Simulation summary

When monoclinic SbAs<sub>3</sub>Te<sub>6</sub> (space group Pm, #6) is calculated with HSE06, the calculated direct band gap is 0.50 eV.